DFT results

r2SCAN+rVV10 gives amorphous 58.2ZrO2-22.7La2O3-19.1Al2O3 (mol%) (remark: a learned potential made the glass) a density of 5.304 g cm⁻³, a modulus of elasticity of 116 GPa, an average cation coordination of 6.04, an average distance between bonded atoms of 2.196 Å and a per-atom formation energy of -3.61 eV/atom.

r2SCAN+rVV10 gives amorphous 90.7SiO2-9.3Li2O (mol%) (remark: a learned potential made the glass) a density of 2.272 g cm⁻³, a modulus of elasticity of 68.7 GPa, an average cation coordination of 3.96, an average distance between bonded atoms of 1.682 Å and a per-atom formation energy of -2.90 eV/atom.

r2SCAN+rVV10 predicts that amorphous 44.2Al2O3-29.5ZnO-10.9Na2O-15.5SiO2 (mol%) (remark: a learned potential made the glass) has a density of 3.305 g cm⁻³, a modulus of elasticity of 107 GPa, an average cation coordination of 4.44, an average distance between bonded atoms of 1.927 Å and a per-atom formation energy of -2.82 eV/atom.

r2SCAN+rVV10 gives amorphous Sb27Si19Se54 (remark: a learned potential made the glass) a density of 4.280 g cm⁻³, a modulus of elasticity of 15.5 GPa, a CN_avg of 2.67, an average distance between bonded atoms of 2.491 Å and a per-atom formation energy of -0.249 eV/atom.